Calculated properties

Pb₇S₆Se₂Sn (P2/m), neutral selenium vacancy, 32-atom cell by r2SCAN -> mean outward shift of the defect site's first shell of neighbours -0.134 Å, largest shift of a host atom 0.321 Å
CoSe₂Zr₆ (P31m), neutral cobalt antisite on the zirconium site (14-fold site), 27-atom cell by r2SCAN (remark: doubtful: the result may have an error that comes from the set-up or the analysis) -> mean outward shift of the defect site's first shell of neighbours 0.025 Å
IrN₂SnSr₅ (P4/mmm), neutral iridium antisite on the tin site, 36-atom cell by r2SCAN (remark: not the ground state) -> mean outward shift of the defect site's first shell of neighbours -0.071 Å, largest shift of a host atom 0.288 Å
Co₃IrZr₂ (R3̄m), neutral zirconium vacancy, 24-atom cell by PBEsol -> mean outward shift of the defect site's first shell of neighbours -0.052 Å, largest shift of a host atom 0.568 Å
AlGa₂Sb₃ (Pmm2), neutral gallium antisite on the antimony site (site 1 of 4), 24-atom cell by r2SCAN -> mean outward shift of the defect site's first shell of neighbours -0.143 Å, largest shift of a host atom 0.189 Å
Co₈TaTi₃ (R3m), neutral cobalt vacancy (site 4 of 4), 36-atom cell by r2SCAN (remark: doubtful) -> mean outward shift of the defect site's first shell of neighbours -0.087 Å, largest shift of a host atom 0.108 Å
BaCs₂S₄Th (P2/m), neutral barium vacancy, 32-atom cell by r2SCAN -> mean outward shift of the defect site's first shell of neighbours 0.095 Å, largest shift of a host atom 0.168 Å
La2RhAu3Zn4 (P-4m2), neutral La-on-Au antisite (4-fold site), 30-atom cell by r2SCAN -> mean outward shift of the defect site's first shell of neighbours 0.277 Å, largest shift of a host atom 0.411 Å
NaAgGa2S4 (I-4), neutral Ag-on-Ga antisite (site 1 of 2), 32-atom cell by r2SCAN -> mean outward shift of the defect site's first shell of neighbours 0.180 Å, largest shift of a host atom 0.247 Å
CaLa₂O₄ (Fd3̄m), neutral oxygen vacancy, 28-atom cell by PBEsol -> mean outward shift of the defect site's first shell of neighbours 0.108 Å, largest shift of a host atom 0.236 Å
CdS (R3m), neutral sulfur vacancy (site 3 of 3), 24-atom cell by r2SCAN -> mean outward shift of the defect site's first shell of neighbours -0.239 Å, largest shift of a host atom 0.638 Å
BiInMg₁₄ (P6̄m2), neutral magnesium vacancy (next to 12 Mg), 48-atom cell by r2SCAN -> mean outward shift of the defect site's first shell of neighbours -0.015 Å, largest shift of a host atom 0.040 Å
RuV₁₅ (Pm3̄m), neutral vanadium vacancy (site 3 of 4), 32-atom cell by r2SCAN -> mean outward shift of the defect site's first shell of neighbours -0.135 Å, largest shift of a host atom 0.136 Å
Al₂MoTi₃ (P3̄m1), neutral aluminum vacancy, 54-atom cell by r2SCAN (remark: doubtful: a label or description may not fit the structure that was computed) -> mean outward shift of the defect site's first shell of neighbours -0.083 Å
LaO₃Y (P3m1), neutral oxygen vacancy (3-fold site), 30-atom cell by r2SCAN -> mean outward shift of the defect site's first shell of neighbours 0.073 Å, largest shift of a host atom 0.479 Å
CuInPd₂ (I4/mmm), neutral palladium antisite on the copper site, 32-atom cell by r2SCAN -> mean outward shift of the defect site's first shell of neighbours 0.024 Å, largest shift of a host atom 0.060 Å
NbNiSn (P6₃/mmc), neutral tin antisite on the niobium site, 36-atom cell by r2SCAN -> mean outward shift of the defect site's first shell of neighbours 0.035 Å, largest shift of a host atom 0.194 Å
YSc4AlN6 (Pm), neutral Sc vacancy (site 2 of 4), 24-atom cell by r2SCAN -> mean outward shift of the defect site's first shell of neighbours 0.131 Å, largest shift of a host atom 0.224 Å
As₂In₅Sb₃ (C2/m), neutral antimony antisite on the indium site (site 3 of 3), 30-atom cell by PBEsol -> mean outward shift of the defect site's first shell of neighbours 0.014 Å, largest shift of a host atom 0.053 Å
Au₂Cu₄Pt₃ (C2/m), neutral platinum vacancy (next to 3 Au, 6 Cu and 3 Pt), 36-atom cell by r2SCAN -> mean outward shift of the defect site's first shell of neighbours -0.044 Å, largest shift of a host atom 0.126 Å
Pt6PdSn (P4/mmm), neutral Sn-on-Pd antisite, 32-atom cell by r2SCAN -> mean outward shift of the defect site's first shell of neighbours 0.010 Å, largest shift of a host atom 0.028 Å
As₅In₇Sb₂ (Cm), neutral indium vacancy (site 4 of 7), 42-atom cell by r2SCAN -> mean outward shift of the defect site's first shell of neighbours -0.676 Å, largest shift of a host atom 2.450 Å
C₅TaTi₅ (P1̄), neutral carbon vacancy (site 3 of 3), 33-atom cell by r2SCAN -> mean outward shift of the defect site's first shell of neighbours 0.088 Å, largest shift of a host atom 0.101 Å
AlBGa₂P₄ (P3m1), neutral phosphorus antisite on the aluminum site, 32-atom cell by r2SCAN -> mean outward shift of the defect site's first shell of neighbours -0.001 Å, largest shift of a host atom 0.186 Å